Calculated properties

ordered Mg₀.₅Zn₀.₅O (space group R3̄m)
functional: revPBE+D3(BJ)
formation energy: -2.06 eV per atom

Ge₄S₂SeTe (space group Pm)
functional: LDA
formation energy: -0.23 eV per atom